Task: estimate the r2SCAN+rVV10 result for a (110) slab of GaAl2N3 [Cmc2_1].
Answer: specific surface energy 2.47 J m⁻²

Task: estimate the PBEsol result for a (0001) slab of LaOsSiH2 [P6_3/mmc].
Answer: specific surface energy 1.31 J m⁻²

Task: estimate the r2SCAN+rVV10 result for a (0001) slab of CdIn2Se4 [R-3m].
Answer: specific surface energy 0.13 J m⁻²

Q: What does r²SCAN give for a (10-10) slab of TbNi4B [P6/mmm] (NM calculation)?
A: The specific surface energy is 2.18 J m⁻².